Calculated properties

Calculations on XeF2 adsorbed on the Ru(0001)(2×2)-O surface with O in hcp hollows at 1/4 ML (coverage 0.99 per nm², reacted: split into Xe (on Ru) and 2 × F (on Ru), 2 Xe-F bonds opened) with vdW-DF2 yield a length of the shortest adsorbate-to-surface F-Ru bond of 1.98 Å.